L21 AlCu2Ti was studied in optB88-vdW, where its density of states within about 0.2 eV of the Fermi level equals 0.431 states/eV per atom and its mean Fermi velocity equals 4.929 10⁵ m/s.